CsBr (space group Fm-3m), on the lattice of CsCl | DFT (LDA) | directionally averaged hole effective mass (harmonic mean): 1.065 m_0
La2CoIn5Ga5 (space group I-4m2), under biaxial strain of +1% in the (100) plane, other dimensions fixed | DFT-PBE | average nearest-neighbour interatomic distance: 2.788 Å | minimum distance from In to its nearest neighbors: 2.815 Å | longest center-to-vertex distance in the In coordination polyhedron: 3.228 Å